Simulation summary

Calculations on a Ga atom (bonded to 4 O; 2.75 Å from the defect) at an O vacancy (charge +2; the missing O was bonded to 1 In, 1 Ga and 1 Zn; nearest metals In at 2.3 Å, Zn at 2.4 Å, Ga at 2.7 Å, Zn at 2.9 Å and Zn at 3.5 Å) in low-density amorphous structure of InGaZnO4 at 4.75 grams per cubic centimetre with DFT-r2SCAN (remark: such values missed their lab check; a learned potential made the glass; includes a lasting rearrangement of the glass) yield a C_Q(⁷¹Ga) of 21.8 MHz and an EFG asymmetry parameter η of 0.09.